When gaseous GaMe2(OCH2CF3) (name: dimethyl(2,2,2-trifluoroethoxo)gallium) is calculated with binary-encounter-Bethe (BEB) theory on G0W0 levels//ωB97X-D3(BJ) (remark: this method missed its lab check), the peak total electron-impact ionization cross section is 18.2 Å². We ran binary-encounter-Bethe (BEB) theory on Hartree-Fock orbitals with an ωB97M-V threshold on gaseous Sr(O2CH) (name: (formato)strontium) (remark: this method missed its lab check) and found that its peak total electron-impact ionization cross section is 8.85 Å². When gaseous GeH2(NH2) (name: amidodihydridogermanium) is calculated with binary-encounter-Bethe (BEB) theory on G0W0 levels//ωB97X-D3(BJ) (remark: this method missed its lab check), the peak total electron-impact ionization cross section is 7.54 Å². When gaseous Ni(acac) (name: (acetylacetonato)nickel) is calculated with binary-encounter-Bethe (BEB) theory on G0W0 levels//ωB97X-D3(BJ) (remark: not checked against measurements), the peak total electron-impact ionization cross section is 20.5 Å² and the electron energy at the peak of the ionization cross section is 88 eV. We ran binary-encounter-Bethe (BEB) theory on G0W0 levels//ωB97X-D3(BJ) on gaseous CoCl(NH2) (name: amidochlorocobalt) (remark: not checked against measurements) and found that its peak total electron-impact ionization cross section is 9.65 Å² and its electron energy at the peak of the ionization cross section is 85 eV. We ran binary-encounter-Bethe (BEB) theory on Hartree-Fock orbitals with an ωB97M-V threshold on gaseous SbCl2 (name: antimony dichloride) (remark: this method missed its lab check) and found that its peak total electron-impact ionization cross section is 10.6 Å². When gaseous LiCl (name: lithium chloride) is calculated with binary-encounter-Bethe (BEB) theory on Hartree-Fock orbitals with an ωB97M-V threshold (remark: this method missed its lab check), the peak total electron-impact ionization cross section is 6.19 Å². When gaseous YCl2(OMe) (name: dichloro(methoxo)yttrium) is calculated with binary-encounter-Bethe (BEB) theory on G0W0 levels//ωB97X-D3(BJ) (remark: not checked against measurements), the peak total electron-impact ionization cross section is 16.2 Å² and the electron energy at the peak of the ionization cross section is 72 eV. We ran binary-encounter-Bethe (BEB) theory on G0W0 levels//ωB97X-D3(BJ) on gaseous MgH(tBu) (name: (tert-butyl)hydridomagnesium) (remark: this method missed its lab check) and found that its peak total electron-impact ionization cross section is 16.0 Å². When gaseous Y(NH2)(NMe2)2 (name: amidobis(dimethylamido)yttrium) is calculated with binary-encounter-Bethe (BEB) theory on G0W0 levels//ωB97X-D3(BJ) (remark: not checked against measurements), the peak total electron-impact ionization cross section is 26.2 Å² and the electron energy at the peak of the ionization cross section is 72 eV. We ran binary-encounter-Bethe (BEB) theory on G0W0 levels//ωB97X-D3(BJ) on gaseous TaMe4 (name: tetramethyltantalum) (remark: not checked against measurements; a structure keeps a stray imaginary mode) and found that its peak total electron-impact ionization cross section is 20.1 Å² and its electron energy at the peak of the ionization cross section is 66 eV. We ran binary-encounter-Bethe (BEB) theory on Hartree-Fock orbitals with an ωB97M-V threshold on gaseous GaCl3(PMe3) (name: trichloro(trimethylphosphine)gallium) (remark: this method missed its lab check) and found that its peak total electron-impact ionization cross section is 23.1 Å².